Within HISS, SrPtIn (P213) is found to have a density of states within about 0.4 eV of the Fermi energy of 0.398 states/eV per atom.
A substitutional gold impurity at the iridium site in CaIrP (P213) (substitution level 1/8) was studied in N12, where its density of states within about 0.4 eV of the Fermi energy equals 0.329 states/eV per atom.